Within r²SCAN+rVV10, initially bare anatase TiO2(101), after replacing 1.7 O per nm² by 2 F each (1.16 nm² cell) (remark: from a provisional projection) is found to have a bond-averaged F-Ti ICOHP for added F atoms with Ti coordination number 2 of -3.23 eV and an average F–Ti ICOBI of added F atoms coordinated to 2 Ti of 0.39.

TiN(100), bare before modification, with each of 5.6 N per nm² replaced by 3 F (A = 0.71 nm² per surface cell) was studied in r²SCAN+rVV10 (remark: a rebuilt layer, which a real surface needn't reach; from a provisional projection), where its bond-averaged F-Ti ICOHP for added F atoms with Ti coordination number 3 equals -2.20 eV and its average F–Ti ICOBI of added F atoms coordinated to 3 Ti equals 0.24.